Compound & Symmetry & System & Theory & Remark & Surface energy [J/m²] & lab value \\
\hline
Zr6RuIn(10-10) slab & R-3, No. 148 & 9.3-Å-thick slab & optB88-vdW & doubtful: it includes the strain energy of another functional's geometry & 1.84 & - \\
PbTi2O5(100) slab & Pmmn, No. 59 & 9.3-Å-thick slab & SevenNet-l3i5 (machine-learned potential) & - & 0.67 & - \\
EuH2 & Pnma & (001) surface, 13.8 Å film & MACE-MPA-0+D3(BJ) (machine-learned potential) & - & 0.94 & - \\
cubic BaF2(110) slab & - & 10.9-Å-thick slab & PBEsol+D3 & - & 0.65 & BaF2 (Fm-3m): surface energy 0.28 J/m² (single crystal, solid-vapour) \\
Ca2PdCuAl4(010) slab & Amm2, No. 38 & 8.3-Å-thick slab & hybrid DFT (HSE06) & doubtful: it includes the strain energy of another functional's geometry & 1.24 & - \\
GdCd2(11-20) slab & P6/mmm, No. 191 & 7.4-Å-thick slab & hybrid DFT (HSE06) & doubtful: it includes the strain energy of another functional's geometry & 1.04 & - \\
A-Gd2O3(11-20) slab & - & 5.6-Å-thick slab & rigid-ion Morse (force field) & - & 1.34 & - \\
Co2NiCu3(11-20) slab & P3m1, No. 156 & 7.4-Å-thick slab & DFT (PBEsol) & - & 2.35 & - \\